First-principles data

aqueous Si-O scission with HF2⁻ as the etching species (SiF3-OSi(OH)3 cluster for SiO2), with 6 extra explicit water molecules and 1 M etchant, via an associative route | r2SCAN-D4/SMD//B3LYP-D4 (remark: this method missed its lab check) | Gibbs free energy of the reactant complex relative to the separated reactants at 25 °C: 2.9 kJ/mol | activation free energy from the separated reactants to the first transition state (Si–F bond formation) at 25 °C: 18.1 kJ/mol | Gibbs energy change from the separated reactants to the first intermediate (adduct) at 25 °C: -28.1 kJ/mol | ΔG‡ of TS2 (Si–F bond making with H transfer, 25 °C) measured from the separated reactants: -10.3 kJ/mol | Gibbs free energy change from the separated reactants to the second intermediate, an adduct, at 25 °C: -46.5 kJ/mol | Gibbs free energy of the third intermediate (adduct) relative to the separated reactants at 25 °C: -50.4 kJ/mol
the aqueous oxidation of the Si-Ge bond of Si(OH)F2-GeH3 (a cluster model of SiGe) by H2O2, 3 further explicit waters, etchant at 1 mol/L, multistep oxidation | ωB97M-V/C-PCM//B3LYP-D4 (remark: this method missed its lab check) | Gibbs free energy of the reactant complex relative to the separated reactants at 25 °C: 31.0 kJ/mol | ΔGIM relative to the sum of the isolated reactants (adduct intermediate, T = 25 °C): 52.1 kJ/mol | Gibbs free energy change from the free reactants to the second transition state (Ge–O bond forms as the Si–Ge and O–O bonds break and hydrogen is transferred) at 25 °C: 75.2 kJ/mol | relative free energy of the product complex (PC) at 25 °C, with the sum of the isolated reactants set to zero: -453.5 kJ/mol
splitting of the germanium model compound GeH2(GeH3)-GeH3 at the Ge-Ge bond by the OH⁻ anion in water, 1 extra explicit H2O, 1 M etchant, direct path, no adduct | PBE0-D3(BJ)/SMD//B3LYP-D4 (remark: this method missed its lab check; with so few waters the separated reactants lie too high, so the etchant seems too reactive) | Gibbs free energy of the reactant complex relative to the separated reactants at 25 °C: 27.6 kJ/mol | free energy at 25 °C of the bond-cleaved intermediate with a new group on the centre, relative to the isolated reactants: 54.9 kJ/mol | ΔG‡(TS2, H transfer) measured from the separated reactants at 25 °C: 87.5 kJ/mol | relative free energy of the product complex (PC) at 25 °C, with the sum of the isolated reactants set to zero: 46.7 kJ/mol
aqueous Si–Ge oxidation reaction between H2O2 and the SiH2(GeH3)–GeH3 molecular cluster model of SiGe, +4 explicit H2O, 1 M etchant, 1-step oxidation | r2SCAN-D4/SMD//B3LYP-D4 (remark: this method missed its lab check) | Gibbs free energy of the reactant complex relative to the separated reactants at 25 °C: 25.1 kJ/mol | ΔG‡ (separated-reactant reference), Si-O and Ge-O formation with Si-Ge and O-O rupture and 4 H transfers, 25 °C: 82.4 kJ/mol | relative free energy of the product complex (PC) at 25 °C, with the sum of the isolated reactants set to zero: -391.2 kJ/mol
HF2⁻-induced rupture of the Si–H bond of SiH2(OH)-H in aqueous media, with 3 extra explicit water molecules and 1 M etchant, via an associative route | PBE0-D3(BJ)/SMD//B3LYP-D4 (remark: this method missed its lab check) | Gibbs free energy of the reactant complex relative to the separated reactants at 25 °C: 16.8 kJ/mol | activation free energy from the separated reactants to the first transition state (Si–F bond formation) at 25 °C: 42.8 kJ/mol | ΔGIM relative to the sum of the isolated reactants (adduct intermediate, T = 25 °C): 29.2 kJ/mol | free energy of the second transition state (Si–H bond breaking and hydrogen transfer) with respect to the isolated reactants at 25 °C: 50.3 kJ/mol | relative free energy of the product complex (PC) at 25 °C, with the sum of the isolated reactants set to zero: -76.6 kJ/mol
Ge–O bond cleavage in Ge(OH)-OGeOH (a cluster model of GeO) by H3PO4 in aqueous solution, with 3 extra explicit water molecules and 1 M etchant, via an associative route | LC-ωPBE-D3(BJ)/SMD//B3LYP-D4 (remark: this method missed its lab check) | Gibbs free energy of the reactant complex relative to the separated reactants at 25 °C: 10.9 kJ/mol | Gibbs energy change from the separated reactants to the first intermediate (adduct) at 25 °C: -18.6 kJ/mol | Gibbs free energy change from the separated reactants to the second intermediate, an adduct, at 25 °C: -21.4 kJ/mol | relative free energy of the product complex (PC) at 25 °C, with the sum of the isolated reactants set to zero: -13.6 kJ/mol
aqueous cleavage of the Ge-O bond of Ge(GeH3)2(OH)-OGeH3 (a cluster model of germanium's native oxide) by H2O2 (keeping its O-O bond), with 3 extra explicit water molecules and 1 M etchant, via an associative route | r2SCAN-D4/SMD//B3LYP-D4 (remark: this method missed its lab check) | Gibbs free energy of the reactant complex relative to the separated reactants at 25 °C: 8.5 kJ/mol | Gibbs energy change from the separated reactants to the first intermediate (adduct) at 25 °C: 68.7 kJ/mol | Gibbs free energy change from the separated reactants to the second intermediate, an adduct, at 25 °C: 66.4 kJ/mol | ΔG(separated reactants → TS3, 25 °C) for Ge–O cleavage coupled with 2 H transfers: 66.4 kJ/mol | relative free energy of the product complex (PC) at 25 °C, with the sum of the isolated reactants set to zero: 11.3 kJ/mol
aqueous Ge-Si scission with HF2⁻ as the etching species (GeH2(SiH3)-SiH3 cluster for SiGe), with 6 extra water molecules treated explicitly, 1 mol L⁻¹ etchant, direct pathway involving no adduct | ωB97M-V/C-PCM//B3LYP-D4 (remark: this method missed its lab check) | Gibbs free energy of the reactant complex relative to the separated reactants at 25 °C: 33.0 kJ/mol | Gibbs energy of the transition state relative to the separated reactants (Si-F forms, Ge-F forms, Ge-Si breaks and H transfer, 25 °C): 168.4 kJ/mol | relative free energy of the product complex (PC) at 25 °C, with the sum of the isolated reactants set to zero: 27.6 kJ/mol
cluster-model (Si10, H-capped, (100)-like) edge Si(OH)2-Si bond under oxidation by H2O2 with F⁻ in aqueous solution, 1 mol dm⁻³ preassociated etchant, 3 further water molecules treated explicitly, oxidation in more than one elementary step | r2SCAN-D4/SMD//B3LYP-D4 (remark: this method missed its lab check) | Gibbs free energy of the reactant complex relative to the separated reactants at 25 °C: -7.9 kJ/mol | activation free energy from the separated reactants to the first transition state (Si–F bond formation) at 25 °C: 32.7 kJ/mol | Gibbs energy change from the separated reactants to the first intermediate (adduct) at 25 °C: 12.9 kJ/mol | ΔG_TS2 (Si-Si breaking, T = 25 °C, relative to the free reactants): 23.1 kJ/mol | Gibbs free energy of the second intermediate (bond cleaved, new group on the central atom) relative to the separated reactants at 25 °C: -1.2 kJ/mol | Gibbs energy of the third transition state relative to the separated reactants (Si-O forms, O-O breaks and 2 H transfers, 25 °C): 20.7 kJ/mol
aqueous-phase oxidation by H2O2 of the Si-H bond in silicon modeled as a SiH(SiH3)2-H cluster, [etchant] = 1 mol/L, no additional explicit waters, single-step oxidation | ωB97M-V/SMD//B3LYP-D4 (remark: this method missed its lab check) | Gibbs free energy of the reactant complex relative to the separated reactants at 25 °C: 24.6 kJ/mol | Gibbs energy of activation Δ‡G at 25 °C referenced to the separated reactants (Si–O and H–O bond making, Si–H and O–O bond breaking): 168.5 kJ/mol | relative free energy of the product complex (PC) at 25 °C, with the sum of the isolated reactants set to zero: -393.5 kJ/mol
the aqueous cleavage of the Si-O bond of Si(C(CH3)3)(OH)2-OSiH3 (a cluster model of a low-k film or a silane's monolayer) by acid hydrolysis with H3O⁺, 3 further explicit waters, etchant at 1 mol/L, associative path | ωB97M-V/C-PCM//B3LYP-D4 (remark: this method missed its lab check; probably too high, as the hydronium must stay beside the bond) | Gibbs free energy of the reactant complex relative to the separated reactants at 25 °C: 31.3 kJ/mol | Gibbs free energy of the first transition state (Si-O bond formation and 2 H transfers) relative to the separated reactants at 25 °C: 108.1 kJ/mol | ΔGIM relative to the sum of the isolated reactants (adduct intermediate, T = 25 °C): 91.3 kJ/mol | relative free energy of the product complex (PC) at 25 °C, with the sum of the isolated reactants set to zero: 54.3 kJ/mol
Ge-Ge bond of the germanium cluster model Ge(GeH3)2(OH)-GeH3 undergoing oxidation by H2O2 plus HF in aqueous solution, 1 mol dm⁻³ preassociated etchant, 3 further water molecules treated explicitly, oxidation in more than one elementary step | ωB97M-V/SMD//B3LYP-D4 (remark: this method missed its lab check) | Gibbs free energy of the reactant complex relative to the separated reactants at 25 °C: 13.6 kJ/mol | ΔGIM relative to the sum of the isolated reactants (adduct intermediate, T = 25 °C): 21.3 kJ/mol | G_rel of TS2 (Ge–O formation + Ge–Ge scission + O–O scission + H transfer, 25 °C, zero at isolated reactants): 137.1 kJ/mol | relative free energy of the product complex (PC) at 25 °C, with the sum of the isolated reactants set to zero: -360.6 kJ/mol
AlCl2(H2O)–PH2 + H3O⁺(aq) (Al–P acid hydrolysis, AlP cluster model), 3 additional explicit water molecules, 1 M etchant, hydrolysis | ωB97M-V/SMD//B3LYP-D4 (remark: this method missed its lab check; includes the metal's uptake of water; the metal may hold too few waters) | Gibbs free energy of the reactant complex relative to the separated reactants at 25 °C: 20.6 kJ/mol | Gibbs energy at 25 °C of the hydrogen-transfer transition state TS1 with respect to the infinitely separated reactants: 46.0 kJ/mol | Gibbs energy of the reaction intermediate referenced to the infinitely separated reactants (bond still intact, nothing newly coordinated to the metal except water, 25 °C): -72.4 kJ/mol | relative free energy of the product complex (PC) at 25 °C, with the sum of the isolated reactants set to zero: -99.7 kJ/mol
F⁻ attack on a Si(OSiH3)F2-OSiH3 cluster representing SiO2 with Si–O bond rupture in aqueous medium, 1 explicit waters beyond the reactants, c(etchant) = 1 mol/L, associative | LC-ωPBE-D3(BJ)/SMD//B3LYP-D4 (remark: this method missed its lab check; with so few waters the separated reactants lie too high, so the etchant seems too reactive) | Gibbs free energy of the reactant complex relative to the separated reactants at 25 °C: 32.7 kJ/mol | activation free energy from the separated reactants to the first transition state (Si–F bond formation) at 25 °C: 38.3 kJ/mol | Gibbs energy change from the separated reactants to the first intermediate (adduct) at 25 °C: -43.9 kJ/mol | Gibbs free energy change from the separated reactants to the second intermediate, an adduct, at 25 °C: -13.0 kJ/mol | ΔG‡ for Si-O cleavage with H transfer via TS3 measured from the separated reactants at 25 °C: 40.0 kJ/mol | relative free energy of the product complex (PC) at 25 °C, with the sum of the isolated reactants set to zero: -34.1 kJ/mol
aqueous oxidation of the Si-B bond of SiH2(OH)-BH3⁻ (a cluster model of boron-doped silicon) by ClO⁻, +3 explicit H2O, 1 M etchant, 1-step oxidation | LC-ωPBE-D3(BJ)/SMD//B3LYP-D4 (remark: this method missed its lab check; continuum solvation is poor at so high a charge) | Gibbs free energy of the reactant complex relative to the separated reactants at 25 °C: 34.8 kJ/mol | Gibbs energy of the transition state relative to the separated reactants (Si-O forms, B-O forms, Si-B breaks and O-Cl breaks, 25 °C): 100.7 kJ/mol | relative free energy of the product complex (PC) at 25 °C, with the sum of the isolated reactants set to zero: -431.6 kJ/mol
aqueous-phase oxidation by H2O2 of the Si-H bond in silicon modeled as a SiH(SiH3)F-H cluster, explicit solvation by 3 extra waters, 1 molar etchant, oxidation in more than one elementary step | PBE0-D3(BJ)/SMD//B3LYP-D4 (remark: this method missed its lab check) | Gibbs free energy of the reactant complex relative to the separated reactants at 25 °C: 25.3 kJ/mol | ΔGIM relative to the sum of the isolated reactants (adduct intermediate, T = 25 °C): 43.4 kJ/mol | ΔG(25 °C) for separated reactants → TS2 (Si–H and O–O cleavage with H–O formation and H transfer): 90.4 kJ/mol | relative free energy of the product complex (PC) at 25 °C, with the sum of the isolated reactants set to zero: -421.8 kJ/mol
HF-mediated Si–N bond breaking with H3O⁺ participation in the Si(NH2)3-NHSi(OH)3 cluster model of SiN_x in aqueous media, explicit solvation by 3 extra waters, 1 molar etchant in preassociated form, associative channel | ωB97M-V/C-PCM//B3LYP-D4 (remark: this method missed its lab check) | Gibbs free energy of the reactant complex relative to the separated reactants at 25 °C: -50.4 kJ/mol
HF-mediated scission of the Si–O bond of Si(C6H5)(OH)2-OSiH3, a cluster model of a low-κ film or a silane monolayer, in water, with 3 extra explicit water molecules and 1 M etchant, via an associative route | LC-ωPBE-D3(BJ)/SMD//B3LYP-D4 (remark: this method missed its lab check) | Gibbs free energy of the reactant complex relative to the separated reactants at 25 °C: 9.5 kJ/mol | activation free energy from the separated reactants to the first transition state (Si–F bond formation) at 25 °C: 53.9 kJ/mol | Gibbs energy change from the separated reactants to the first intermediate (adduct) at 25 °C: 45.6 kJ/mol | Gibbs free energy change from the separated reactants to the second intermediate, an adduct, at 25 °C: 39.8 kJ/mol | TS3 free energy vs. free reactants (Si-O bond rupture, 25 °C): 45.4 kJ/mol | relative free energy of the product complex (PC) at 25 °C, with the sum of the isolated reactants set to zero: 11.9 kJ/mol
aqueous-phase scission of the Si-O linkage by HF with H3O⁺ in the Si(CH3)2(OH)-OSi(OH)3 cluster representing a low-κ organosilicate dielectric, 3 extra explicit H2O, [preassociated etchant] = 1 M, direct route, no adduct | LC-ωPBE-D3(BJ)/SMD//B3LYP-D4 (remark: this method missed its lab check) | Gibbs free energy of the reactant complex relative to the separated reactants at 25 °C: 13.5 kJ/mol | relative free energy of the product complex (PC) at 25 °C, with the sum of the isolated reactants set to zero: 9.3 kJ/mol
Si–Si bond oxidation by H2O2 in water (Si(SiH3)(SnH3)(OH)-SiH3 cluster model of SiGeSn), explicit solvation by 3 extra waters, 1 molar etchant, oxidation in more than one elementary step | ωB97M-V/C-PCM//B3LYP-D4 (remark: this method missed its lab check) | Gibbs free energy of the reactant complex relative to the separated reactants at 25 °C: 29.8 kJ/mol | ΔG at 25 °C from the separated reactants to the first transition state (Si–O bond formation with hydrogen transfer): 64.7 kJ/mol | ΔGIM relative to the sum of the isolated reactants (adduct intermediate, T = 25 °C): 69.4 kJ/mol | Gibbs free energy change from the free reactants to the second transition state (Si–O bond forms as the Si–Si and O–O bonds break, with 2 hydrogen transfers) at 25 °C: 114.2 kJ/mol | relative free energy of the product complex (PC) at 25 °C, with the sum of the isolated reactants set to zero: -498.2 kJ/mol
cleavage of the Si–N bond of the silicon nitride cluster model SiF3-NHSiH3 by HF in aqueous solution, with 4 extra explicit water molecules and 1 M etchant, via an associative route | ωB97M-V/C-PCM//B3LYP-D4 (remark: this method missed its lab check) | Gibbs free energy of the reactant complex relative to the separated reactants at 25 °C: 33.0 kJ/mol | ΔG at 25 °C from the separated reactants to the first transition state (Si–F bond formation with hydrogen transfer): 38.1 kJ/mol | Gibbs energy change from the separated reactants to the first intermediate (adduct) at 25 °C: 7.9 kJ/mol | ΔG‡(TS2, H transfer) measured from the separated reactants at 25 °C: 7.0 kJ/mol | Gibbs free energy change from the separated reactants to the second intermediate, an adduct, at 25 °C: -12.3 kJ/mol | free-energy change at 25 °C on going from the isolated reactants to the third transition state (formation of the Si-O bond): 0.0 kJ/mol
Si–Si bond cleavage by water in the Si cluster model Si(OH)3-SiF3 in the aqueous phase, associative pathway in pure water, 3 extra explicit H2O | ωB97M-V/C-PCM//B3LYP-D4 (remark: this method missed its lab check) | Gibbs free energy of the reactant complex relative to the separated reactants at 25 °C: 6.9 kJ/mol | activation free energy from the separated reactants to the first transition state (Si–O bond formation) at 25 °C: 32.1 kJ/mol | Gibbs energy change from the separated reactants to the first intermediate (adduct) at 25 °C: 32.9 kJ/mol | ΔG‡ measured from the separated reactants at 25 °C (TS2: Si–Si scission and H transfer): 57.9 kJ/mol | Gibbs free energy of the second intermediate (bond cleaved, new group on the central atom) relative to the separated reactants at 25 °C: 25.0 kJ/mol | free energy of the H-transfer transition state TS3 relative to the isolated reactants at 25 °C: 16.9 kJ/mol
the aqueous cleavage of the Si-N bond of Si(NH2)(OH)2-NH2 (a cluster model of silicon nitride) by H2F3⁻, 3 further explicit waters, etchant at 1 mol/L, associative path | ωB97M-V/SMD//B3LYP-D4 (remark: this method missed its lab check) | Gibbs free energy of the reactant complex relative to the separated reactants at 25 °C: -15.4 kJ/mol | ΔG at 25 °C from the separated reactants to the first transition state (Si–F bond formation with hydrogen transfer): 17.4 kJ/mol | Gibbs energy change from the separated reactants to the first intermediate (adduct) at 25 °C: -44.8 kJ/mol | Gibbs free energy change from the separated reactants to the second intermediate, an adduct, at 25 °C: -44.0 kJ/mol | Gibbs free energy of TS2 (Si–N bond cleavage with H transfer) relative to the separated reactants at 25 °C: -29.1 kJ/mol | relative free energy of the product complex (PC) at 25 °C, with the sum of the isolated reactants set to zero: -69.9 kJ/mol
the aqueous oxidation of the Ge-Si bond of GeH2(OH)-SiH3 (a cluster model of SiGe) by H2O2 with NH3, 3 further explicit waters, etchant at 1 mol/L, its parts already together, multistep oxidation | PBE0-D3(BJ)/SMD//B3LYP-D4 (remark: this method missed its lab check) | Gibbs free energy of the reactant complex relative to the separated reactants at 25 °C: 19.6 kJ/mol | activation free energy from the separated reactants to the first transition state (Si–O bond formation) at 25 °C: 52.0 kJ/mol | intermediate Gibbs free energy w.r.t. reactants at infinite separation (unbroken bond, 25 °C): 40.4 kJ/mol | Gibbs energy of the second transition state relative to the separated reactants (Ge-O forms, Ge-Si breaks, O-O breaks and 2 H transfers, 25 °C): 62.5 kJ/mol | relative free energy of the product complex (PC) at 25 °C, with the sum of the isolated reactants set to zero: -411.9 kJ/mol